Simulation summary

Q: What does PBEsol give for ilmenite NaSbO3 (R-3) (-0.5% biaxial strain in the (0001) plane) (remark: doubtful)?
A: The direction-averaged hole mass m_h (harmonic mean) is 4.311 mₑ.

Q: What does r²SCAN give for m-hafnium dioxide ((001)-plane biaxial strain: +2.4%) (remark: doubtful)?
A: The direction-averaged hole mass m_h (harmonic mean) is 2.445 mₑ and the strain-induced change in total energy is 17.43 meV/atom.

Q: What does LDA give for AlB3N2P2 (P3m1)?
A: The direction-averaged hole mass m_h (harmonic mean) is 1.119 mₑ.

Q: What does r²SCAN give for NaLiS2 (P3m1, no. 156)?
A: The direction-averaged hole mass m_h (harmonic mean) is 1.367 mₑ.

Q: What does GLLB-SC give for hafnium orthosilicate (HfSiO4) (Cmmm, no. 65) (at p = 6 GPa)?
A: The direction-averaged hole mass m_h (harmonic mean) is 2.006 mₑ.

Q: What does PBEsol give for B2PN (P-4m2, no. 115) ((001)-plane biaxial strain: -2.4%) (remark: doubtful: the gap is so narrow that the bands may be inverted)?
A: The direction-averaged hole mass m_h (harmonic mean) is 0.212 mₑ.

Task: estimate the PBE+D3(BJ) result for MgTe (P63mc) (at 4.5 GPa).
Answer: direction-averaged hole mass m_h (harmonic mean) 0.459 mₑ

Q: What does TPSS give for titania (TiO2) (P6_222, no. 180) (remark: doubtful)?
A: The direction-averaged hole mass m_h (harmonic mean) is 1.749 mₑ.
In the lab, TiO2 (anatase, I41/amd) shows a hole mass of 0.8 m_e.

Task: estimate the PBEsol result for LaKO2 (P63/mmc) (remark: doubtful).
Answer: direction-averaged hole mass m_h (harmonic mean) 1.436 mₑ

Q: What does r2SCAN+rVV10 give for Ge2Y2O5 (P-3m1) (remark: doubtful)?
A: The direction-averaged hole mass m_h (harmonic mean) is 1.416 mₑ.

Q: What does r²SCAN give for CdSc2S4 (I-4, no. 82)?
A: The direction-averaged hole mass m_h (harmonic mean) is 2.427 mₑ.

Task: estimate the PBE result for CsRbPtCl6 (F-43m, no. 216) (at p = 8 GPa).
Answer: direction-averaged hole mass m_h (harmonic mean) 2.474 mₑ

Task: estimate the PBE+D3 result for Na5AgF6 (P2/m, no. 10) (+2.4% axial strain in the [100] direction) (remark: doubtful).
Answer: direction-averaged hole mass m_h (harmonic mean) 9.335 mₑ

Q: What does rev-vdW-DF2 give for W3MoTe8 (Pmm2) (-1.5% biaxial strain in the (010) plane)?
A: The direction-averaged hole mass m_h (harmonic mean) is 0.543 mₑ, the strain-induced change in total energy is 5.739 meV/atom and the average in-plane stress (tensile positive) is -2.423 GPa.

Q: What does PBEsol give for Sn3SiO8 (R-3)?
A: The direction-averaged hole mass m_h (harmonic mean) is 2.861 mₑ.

Task: estimate the r²SCAN result for Hf3ZrO8 (P1, no. 1) ((001)-plane biaxial strain: +0.75%).
Answer: direction-averaged hole mass m_h (harmonic mean) 1.833 mₑ, strain-induced change in total energy 1.647 meV/atom and average in-plane stress (tensile positive) 3.500 GPa

Q: What does PBE give for Li2PtP2O7 (Imma, no. 74) (remark: doubtful)?
A: The direction-averaged hole mass m_h (harmonic mean) is 0.703 mₑ.

Q: What does vdW-DF give for RbK2Mn2F7 (I4/mmm, no. 139) (remark: not the ground state)?
A: The direction-averaged hole mass m_h (harmonic mean) is 1.263 mₑ and the largest single-site spin moment (m_max) is 4.635 μB.

Task: estimate the optB86b-vdW result for BaAl2HfO6 (P4/mmm) (at 5 GPa) (remark: doubtful).
Answer: direction-averaged hole mass m_h (harmonic mean) 1.868 mₑ

Q: What does PBEsol give for Si2GeO6 (C2, no. 5) ((001)-plane biaxial strain: +0.8%) (remark: doubtful)?
A: The direction-averaged hole mass m_h (harmonic mean) is 3.208 mₑ.

Task: estimate the r²SCAN result for Ge5Si11 (Pm) (-0.5% biaxial strain in the (001) plane).
Answer: direction-averaged hole mass m_h (harmonic mean) 0.177 mₑ, strain-induced change in total energy 0.732 meV/atom and average in-plane stress (tensile positive) -1.091 GPa

Q: What does PBE give for Ba3SnTi2O9 (P4/mmm, no. 123) (+1.6% axial strain in the [001] direction)?
A: The direction-averaged hole mass m_h (harmonic mean) is 1.293 mₑ, the strain-induced change in total energy is 2.149 meV/atom and the tension-positive uniaxial stress is 3.255 GPa.

Q: What does PBE give for lanthanum orthotantalate (LaTaO4) (P2/c, no. 13)?
A: The direction-averaged hole mass m_h (harmonic mean) is 1.918 mₑ.

Task: estimate the LDA result for Cd2Ti2P3Cl3 (C2/m, no. 12) (remark: doubtful: the gap is so narrow that the bands may be inverted).
Answer: direction-averaged hole mass m_h (harmonic mean) 0.723 mₑ